Calculated properties

Calculations on a complex of an indium substitutional on hafnium and a hydrogen interstitial defect (In_Hf–Hᵢ) in m-HfO₂ (charge 0, C1 symmetry, local vibrational mode: the highest of 2, mainly a stretch of O-H) with r²SCAN yield a change in harmonic wavenumber upon deuteration at the defect's H site of -975.1 cm⁻¹, a H/D wavenumber ratio in the harmonic approximation on deuteration of the defect of 1.375 and a Δω_harm (¹⁶O → ¹⁸O at an O site 0.97 Å from the defect H) of -11.2 cm⁻¹. Calculations on a complex of a fluorine interstitial defect and an oxygen interstitial defect (Fᵢ–Oᵢ) in c-Si (charge +1, C1 but nearly Cs symmetry, local vibrational mode: the 2nd highest of 3) with r²SCAN yield a harmonic wavenumber shift Δν on substituting ¹⁸O for ¹⁶O at the defect's oxygen site of -10.7 cm⁻¹. With r²SCAN, we obtain for a complex of an aluminum substitutional on silicon and a hydrogen interstitial defect (Al_Si–Hᵢ) in 4H-CSi (4H polytype, charge 0, Cs symmetry, local vibrational mode: the highest of 4, mainly a stretch of C-H) (remark: rough, as the stretch pulls hard on its neighbours) a change in harmonic wavenumber upon deuteration at the defect's H site of -799.6 cm⁻¹, a H/D wavenumber ratio in the harmonic approximation on deuteration of the defect of 1.367 and a harmonic wavenumber shift on replacing ¹²C with ¹³C at a neighboring site 1.10 Å from the defect H atom of -7.5 cm⁻¹. With r²SCAN, we obtain for Hf on Si's site next to interstitial H in α-quartz SiO2 in P3221 (charge +1, C1 symmetry, local vibrational mode: the only one found about its light atoms, mainly a stretch of O-H) (remark: further local modes may be missing; rough, as the stretch pulls hard on its neighbours) a change in harmonic wavenumber upon deuteration at the defect's H site of -879.7 cm⁻¹, a H/D wavenumber ratio in the harmonic approximation on deuteration of the defect of 1.371 and a Δω_harm (¹⁶O → ¹⁸O at an O site 0.99 Å from the defect H) of -10.9 cm⁻¹. With r²SCAN, we obtain for Y on Zr's site next to interstitial H in monoclinic ZrO2 in P21/c (charge 0, C1 symmetry, local vibrational mode: the 2nd highest of 2, a bend or wag of H across its bond to O) a Δω_harm (¹⁶O → ¹⁸O at an O site 0.97 Å from the defect H) of -3.2 cm⁻¹.